Calculated properties

3C-SiC (F-43m), Fe on C's site, charge +1, 1 unpaired electron, Fe relaxed off the site, like an interstitial beside a vacancy, no free-carrier scattering, 1e20 defects/cm³ by r2SCAN + T-matrix and Boltzmann transport (remark: this method missed its lab check on dopants that give free carriers; leaves out scattering by the defect's spin or reorientation) -> average mass-only phonon-defect scattering rate at 2 THz 0.18 ns⁻¹, average mass-only phonon-defect scattering rate at 3 THz 1.1 ns⁻¹, average mass-only phonon-defect scattering rate at 4 THz 4.6 ns⁻¹, average mass-only phonon-defect scattering rate at 6 THz 60 ns⁻¹, average mass-only phonon-defect scattering rate at 8 THz 120 ns⁻¹, average mass-only phonon-defect scattering rate at 12 THz 46 ns⁻¹